Calculations on MgP4 (C2/c) with DD-r2SCANH yield a calculated bandgap of 1.7 eV.

With r²SCAN, we obtain for orthorhombic Ni2LaH7 (Amm2, #38) a ΔE_f of -0.3 eV/atom.

Calculations on monoclinic FeNa2TeO6 (C2/c, #15) with r²SCAN yield a maximum local magnetic moment of 3.12 μ_B, a J_s of 0.00 T and a FM stabilisation energy against the most favourable competing order of -0.3 meV per magnetic atom.

With r²SCAN, we obtain for cubic Rh2Zr (Fd-3m, #227) a D_calc of 10.04 g/cm³, an energy relative to the most stable decomposition products of 180 meV atom⁻¹, an atomisation energy per atom of 6.17 eV/atom and a DOS at the Fermi level of 1.04 per eV per atom.